Ag2HgSnS2Se2 in Fmm2, -2.4% biaxial strain in the (001) plane | HSE06 | computed electronic band gap 0.7 eV
CsH2NaPd in I4mm | LDA (remark: without LO-TO splitting) | top zone-centre optical mode 1818 1/cm
Mn4RuTa in F-43m | PBEsol | formation energy per atom -0.2 eV per atom
Ba2Lu4O9Sr in R3 | r2SCAN | ε_∞ (isotropic average) 3.925 | direction-averaged n(0) 1.981 | extraordinary minus ordinary refractive index 0.024
C2HfNb in R3m | PET-OMat-S (machine-learned potential) (remark: without LO-TO splitting) | top zone-centre optical mode 663 1/cm
BaNaMg2In2 in P-3m1 | PBEsol (remark: without LO-TO splitting) | top zone-centre optical mode 220 1/cm
SrAu2AgZn2 in C2/m | r2SCAN | density of states within about 0.4 eV of the Fermi energy 0.348 states/eV per atom
InBiO2 in R-3m | HSE06 (remark: without LO-TO splitting) | top zone-centre optical mode 544 1/cm
CsCl-type cobalt aluminide, +3% (111) biaxial strain | LDA (remark: without LO-TO splitting) | top zone-centre optical mode 365 1/cm
Ba2LaO6Ta in C2/m, (001)-plane biaxial strain: -3%, cell clamped out of plane | GW (G0W0 from HSE06) | computed E_g^dir 5.742 eV
Cd5PbS4Te2 in P1 | r2SCAN | bulk modulus 40 GPa
Mo2Sn3Ge in Fmm2 | HSE06 | lowest ω_opt(Γ) (< 0 if imaginary) 110.4 1/cm